Ga at the C position in 4H-SiC (4H polytype, C(h) site, q = -1, no phonon-carrier scattering, defect concentration 1×10²⁰ cm⁻³) was studied in r2SCAN + T-matrix and Boltzmann transport (remark: this method missed its lab check on dopants that give free carriers), where its average inverse relaxation time for phonon-defect scattering at 2 THz (mass term only) equals 0.34 ns⁻¹, its average inverse relaxation time for phonon-defect scattering at 3 THz (mass term only) equals 2.1 ns⁻¹, its average inverse relaxation time for phonon-defect scattering at 4 THz (mass term only) equals 9.7 ns⁻¹, its average inverse relaxation time for phonon-defect scattering at 6 THz (mass term only) equals 150 ns⁻¹, its average inverse relaxation time for phonon-defect scattering at 8 THz (mass term only) equals 120 ns⁻¹ and its average inverse relaxation time for phonon-defect scattering at 12 THz (mass term only) equals 60 ns⁻¹.